First-principles data

BaS2 (C2/c), neutral Ba vacancy, 24-atom cell, Ba-rich / SevenNet-l3i5 (machine-learned potential) / energy of formation 4.80 eV
CsRbCl₂ (P4/mmm, No. 123), barium replacing rubidium, doped at 1 in 8, biaxially strained by +2% in the (001) plane / PBE / unit-cell edge length a 4.185 Å / c-axis length 8.242 Å / mean distance between the dopant and its 8 nearest neighbours 3.325 Å / ΔV_atom/V_atom 1.104 %
CoPt (001) (P2/m, No. 10), 6.5 Å thick film / PBEsol / D(E) averaged from about 0.2 eV below to about 0.2 eV above EF 1.182 states/eV per atom / spin polarization near the Fermi level -64.07 % / maximum atom-resolved spin moment 1.919 μB
YPtCd (I4mm, No. 107), neutral cadmium vacancy, 27-atom supercell, referenced to the pure elements / PBEsol / energy of formation 0.09 eV
Cu2Al3 (P-3m1), (0001) surface, 15.0 Å film / PBEsol / D(E) averaged from about 0.2 eV below to about 0.2 eV above EF 0.309 states/eV per atom
Y2Sc3AlN6 (C2/m), (010) surface, 14.6 Å film / LDA / calculated minimum direct band gap 0.484 eV
CaMnF₄ (I4/mcm, No. 140), indium replacing calcium, sublattice concentration 1/4 / revPBE (remark: doubtful: the moment doesn't fit the electron count, so bands are partly filled on this k-mesh) / M_tot per cell 20.41 μB / maximum atom-resolved spin moment 4.666 μB
WMoS₄ (Pmmn, No. 59), 2D sheet, layer number N = 1 / PET-OMat-S+D3(BJ) (machine-learned potential) / cleavage energy Ecl 0.50 J m⁻²
2H Cu₃Al martensite (100), 6.4 Å thick film / LDA / D(E) averaged from about 0.2 eV below to about 0.2 eV above EF 0.416 states/eV per atom
LiBiO₃ (lithium bismuthate) (R-3c, No. 167) / PBEsol (remark: doubtful: it includes the strain energy of another functional's geometry) / ΔHf -1.19 eV atom⁻¹
In (indium) (I4/mmm, No. 139), cadmium substitutional, sublattice concentration 1/27 / r2SCAN / mean distance between the dopant and its 12 nearest neighbours 3.310 Å / ΔV_atom/V_atom -0.409 %
Cd3Br4Cl2 (P-1) / r²SCAN+D4 (remark: doubtful: it includes the strain energy of another functional's geometry) / ΔHf -1.28 eV atom⁻¹
WSSe (P-3m1, No. 164) / r²SCAN+rVV10 (remark: doubtful: it includes the strain energy of another functional's geometry) / ΔHf -0.77 eV atom⁻¹
Sr2CoH6 (Fm-3m), (111) surface, 8.6 Å film / PBEsol (remark: doubtful: it includes the strain energy of another functional's geometry) / surface energy σ 0.59 J m⁻²
Mg₃Cd₃S₃Te₂Se (10-10) (P31m, No. 157), 13.0 Å thick film / PBE / surface energy σ 0.24 J m⁻²
Ge₃Si₃N₈ (R-3m, No. 166) / PBEsol+D3 / calculated largest spacing between adjacent energy levels near the Fermi level 1.673 eV / calculated energy separation between the highest filled and lowest empty states 1.673 eV
A-type Y2O3 (P-3m1), (0001) surface, 17.3 Å film / LDA / calculated energy band gap 4.22 eV [experiment: bulk Y2O3 (Ia-3): band gap 5.6 eV (approximate value)]
Ga (gallium) (Cmce, No. 64), (010) facet, 19.1 Å thick film / PBE (remark: doubtful: it includes the strain energy of another functional's geometry) / surface energy σ 0.79 J m⁻² [experiment: Ga (Cmce): mean surface energy 0.767 J/m² (283 to 293 K)]
Cr (Im-3m) / PBE (remark: doubtful) / D(E) averaged from about 0.2 eV below to about 0.2 eV above EF 0.709 states/eV per atom / mean Fermi speed 5.165 10⁵ m/s
beta-bismuth monoiodide, sulfur replacing iodine (site 1 of 2), sublattice concentration 1/12 / PBE+D3(BJ) (remark: doubtful) / substitution energy E_sub 0.91 eV
Lu₃ScOs₈ (P3m1, No. 156) / r2SCAN / ρ 16.90 g/cm3 / average nearest-neighbour interatomic distance 2.725 Å / unit-cell edge length a 5.214 Å / c-axis length 8.729 Å / mean bond length at the Lu site for 16-fold coordination 3.115 Å / mean bond length at the Sc site for 16-fold coordination 3.106 Å
HfSeS (P3m1, No. 156), 2D sheet, 3 ML / LDA / valence band maximum below the vacuum level 5.94 eV
LaIrSi₃ (I4mm, No. 107), neutral interstitial lanthanum, 25-atom supercell, referenced to the pure elements / vdW-DF-cx (remark: doubtful: it includes the strain energy of another functional's geometry) / energy of formation 6.44 eV
PtNiGeSi (Pmm2), (110) surface, 4.7 Å film / PBEsol / D(E) averaged from about 0.2 eV below to about 0.2 eV above EF 0.294 states/eV per atom